DFT results

| Compound | System | Method | Remark | ¹⁷O NMR quadrupolar coupling parameter C_Q [MHz] |
|---|---|---|---|---|
| amorphous InGaZnO4 | O atom (bonded to 3 In and 1 Zn; 2.73 Å from the defect) at an O vacancy holding two H (charge +2; as one H on metal and a hydroxyl; the missing O was bonded to 3 In; nearest metals In at 2.0 Å, In at 2.1 Å, In at 2.3 Å, Zn at 3.1 Å and In at 3.2 Å) | LAK on r²SCAN geometries | such values missed their lab check; a learned potential made the glass | -1.97 |